* C1 Ga1 Y3 (Pm$\bar{3}$m, no. 221), r2SCAN structure: LAK (remark: its Fermi surface is small, so slight doping could change this greatly) mean Fermi velocity v$_F$ 2.95 ×10⁵ m/s
* Lu1 Pt2 Si1 (Pnma, no. 62), r2SCAN structure, axes c < b < a: hybrid DFT (HSE06) mean Fermi velocity v$_F$ 5.02 ×10⁵ m/s